Computed values

## clean Rh(111), ordered monolayer of the carboxylic acid C7H6O2 (R-COOH → RCOO* + ½ H2, R = phenyl), Γ = 4.6 molecules nm⁻², 2/cell
optB88-vdW on rev-vdW-DF2 geometries results
remark: this kind of calculation missed its lab check; such changes were mostly too negative; noisy by about 0.05 eV
overlayer-induced change in work function ΔW: -1.82 eV

## 4H-SiC(0001), with one OH on each top Si atom, ordered monolayer of the aminosilane C15H36N2Si (O-H* + R-SiMe2(NMe2) → O-SiMe2R* + HNMe2, R = 11-aminoundecyl), 3.05 molecules per nm², 1 per cell
optB88-vdW on rev-vdW-DF2 geometries results
remark: this kind of calculation missed its lab check; on the hexagonally stacked one of this polytype's two terraces; such changes were mostly too negative; the uncoated slab has two close forms, which differ in work function
work function shift relative to the uncoated surface, from the vacuum potential step in the absence of band bending: -0.58 eV